First-principles data

[PBEsol] tetragonal La₂Sc₂Ge₂N (space group I4/mmm): V/N = 21 Å³ per atom
[HSE06] orthorhombic V₆CrRu₅ (space group Immm): ΔE_f = -0.3 eV atom⁻¹
[r2SCAN] tetragonal ZrBi (space group P4/nmm): DOS near E_F (about ±0.2 eV) = 0.545 states/eV per atom, mean Fermi velocity ⟨v_F⟩ = 5.358 10⁵ m/s
[HSE06] SrCo2Ga5 (space group Immm): DOS near E_F (about ±0.2 eV) = 0.419 states/eV per atom
[HSE06] cinnabar (HgS), Ir dopant on a Hg site (Ir_Hg), substitution level 1/12: calculated largest E_g near the Fermi energy = 1.255 eV, calculated occupied-unoccupied gap = 1.255 eV, total magnetic moment per cell = 1 Bohr magnetons, largest on-site spin moment = 0.585 Bohr magnetons [lab value: undoped HgS (P3121): band gap = 2.0 eV (red form)]
[MS1] CrB-type ScSi, Ru dopant on a Si site (Ru_Si), substitution level 1/14: DOS near E_F (about ±0.4 eV) = 0.545 states/eV per atom
[r2SCAN] monoclinic MgCdSeTe (space group Cc), neutral Cd vacancy (V_Cd), 32-atom supercell, referenced to the pure elements: energy of formation = 3.2 eV
[HSE06] Sr2HFCl2 (space group P-4m2), Se substituting for Cl, 1 in 16: lattice parameter a = 4.139 angstrom, length of lattice vector c = 7.014 angstrom, average distance from the dopant site to its 9 nearest neighbors = 3.143 angstrom, relative change in volume per atom = 0.903 %
[r2SCAN] orthorhombic YPd₅Al₂ (space group Fmmm) (remark: doubtful): DOS near E_F (about ±0.4 eV) = 0.252 states/eV per atom
[HSE06] tetragonal TiNbMnRu (space group P4mm), vanadium dopant on a Mn site, substitution level 1/8 (remark: doubtful: it includes the strain energy of another functional's geometry): substitution energy E_sub = -0.7 eV
[r2SCAN] YPd2Sn (space group P63/mmc), neutral Sn-on-Pd antisite, 32-atom cell: DOS near E_F (about ±0.4 eV) = 0.458 states/eV per atom
[MACE-MPA-0 (machine-learned potential)] monoclinic ScGaO₃ (space group C2/c): ΔE_f = -2.9 eV atom⁻¹
[HSE06] AgBi2O3F (space group P21/m), (010) surface, 5.3 Å film: average nearest-neighbour interatomic distance = 2.107 angstrom, slab thickness between the outermost nuclei = 4.983 angstrom, shortest interatomic distance = 2.003 angstrom
[HSE06] ZrIr7 (space group Fm-3m), neutral H interstitial, 32-atom cell: DOS near E_F (about ±0.4 eV) = 0.519 states/eV per atom
[MS0] CrAl₃, (0001)-cut slab, about 9 Å thick, with zinc in place of the outermost aluminum: work function φ = 4.4 eV
[PET-OMAD-S (machine-learned potential)] (110)-oriented tetragonal V₅Cr₄Ni surface (space group P4/mmm), film thickness 6.1 Å: E_surf = 2.9 J/m^2